DFT results

formula  symmetry  system  theory  remark  result
tetragonal CaTi₂Ir₂  I4/mmm  -  MACE-MPA-0 (machine-learned potential)  -  G_H 35.08 GPa; Hill-averaged Young's modulus 95.60 GPa; single-crystal elastic constant C11 154.4 GPa; single-crystal elastic constant C12 90.43 GPa; single-crystal elastic constant C13 98.65 GPa; single-crystal elastic constant C33 160.1 GPa
Mo₃S₅Te  -  freestanding sheet  HSE06  doubtful  E_vac − E_VBM 5.64 eV
monoclinic NbMoAs₂  Pc  -  r²SCAN  -  cell volume per atom 16.8 A^3/atom
tetragonal TiNi₃Zn₂  P4/mmm  (110) facet, 7.7 Å slab  GGA-PBEsol  -  work function φ 4.39 eV
cubic FrCrN₂  Fd3̄m  -  HSE06  -  density of states within about 0.4 eV of the Fermi energy 0.312 states/eV per atom
CuBi  -  Sb_Bi defect (11-fold site) in a sheet, 1 out of 16  r²SCAN  doubtful  density of states within about 0.4 eV of the Fermi energy 0.315 states/eV per atom
tetragonal Pt₆AuGa  P4/mmm  -  AM05  -  density of states within about 0.4 eV of the Fermi energy 0.878 states/eV per atom
La4SbP2Se  P2/m  neutral Se-on-P antisite (site 1 of 2), 32-atom cell, from the pure elements  GGA-PBEsol  -  defect formation enthalpy ΔH_f -1.05 eV
rhombohedral Rb₂O  R3̄m  neutral Hᵢ defect, 24-site supercell  r²SCAN  doubtful: the moment doesn't fit the electron count, so bands are partly filled on this k-mesh  calculated gap between the highest occupied and lowest unoccupied levels 0.000 eV
monoclinic Cu₂ZnSnO₄  C2/m  neutral V_Sn defect, 32-atom supercell, elemental reference states  r2SCAN+D3(BJ)  -  defect formation enthalpy ΔH_f 6.89 eV
monoclinic HgSn₃SbP  P2₁/m  (010) facet, 7.9 Å slab  HSE06  doubtful: this k-mesh is coarse for a metal  work function φ 4.27 eV
hexagonal NaFeH₃  P6₃/mmc  (112̄0) facet, 7.5 Å slab  PBEsol+DMFT  -  largest long-lived d-shell local moment in the paramagnetic state 1.413 Bohr magnetons; highest instantaneous on-site magnetic moment of the d electrons 1.982 Bohr magnetons
rhombohedral LiAgPbMnCl₆  R3  -  PBEsol+U  -  net magnetization 0.50 μB per atom
Zr3Pd2NiAl3  P-62m  -  LDA  -  density of states within about 0.4 eV of the Fermi energy 0.558 states/eV per atom
In2AlAsSb2  I-4m2  (100) surface, 4.4 Å film  GGA-PBEsol  -  calculated direct gap E_g,dir 0.955 eV
monoclinic ZnWO₄  P2/c  Ga_W defect, 25% Ga doping  GGA-PBEsol  -  total magnetization of the cell 2.995 Bohr magnetons; highest spin magnetic moment among all atomic sites 0.627 Bohr magnetons
rhombohedral BeCdZn₂S₄  R3m  neutral Cuᵢ defect, 32-site supercell  revM06  -  calculated widest band gap in the vicinity of the Fermi level 2.727 eV; calculated gap between the highest occupied and lowest unoccupied levels 0.000 eV
trigonal AgZnGa  P3m1  Al_Ga defect, 1 out of 9  WC  doubtful: it includes the strain energy of another functional's geometry  substitutional energy -0.02 eV
triclinic Ag₂PdCoF₆  P1̄  (110) facet, 12.8 Å slab  GGA-PBEsol  -  nearest-neighbor distance averaged over all atoms 2.012 Å; film thickness measured between the outermost atomic centers 12.25 Å; shortest nearest-neighbor distance 1.825 Å
tetragonal TiRuPtAl  P4mm  (110) facet, 6.6 Å slab  HSE06  -  calculated VBM–CBM gap 0.00 eV
cubic K₂TaRuO₆  Fm3̄m  -  PBEsol+DMFT  not the ground state  largest long-lived d-shell local moment in the paramagnetic state 2.226 Bohr magnetons; highest instantaneous on-site magnetic moment of the d electrons 2.575 Bohr magnetons
rhombohedral LaAg₂Zn  R3̄m  (112̄0) facet, 6.9 Å slab  r2SCAN+SOC  -  density of states within about 0.2 eV of the Fermi energy 0.742 states/eV per atom
trigonal HfTaNbC₃  P3m1  neutral Oᵢ defect, 48-atom supercell, elemental reference states  GGA-PBEsol  -  defect formation enthalpy ΔH_f 0.75 eV
A15 Cr₃Si  -  Pt_Si defect, 1 out of 8  GAM  -  density of states within about 0.4 eV of the Fermi energy 0.756 states/eV per atom